r2SCAN+rVV10 run on Li4CdIn3 (space group Im-3m), (100) surface finished: surface energy γ = 0.8 J/m^2
r2SCAN+rVV10 run on Bi4Y5Te (space group I4/m, No. 87), (310) facet finished: surface energy γ = 0.7 J/m^2
DFT-r2SCAN run on Hg3SeS2 (space group Cc), (13-3) surface finished: surface energy γ = 0.2 J/m^2
r2SCAN+rVV10 run on Hg4MgTe5 (space group I-4, No. 82), (210) facet finished: surface energy γ = 0.3 J/m^2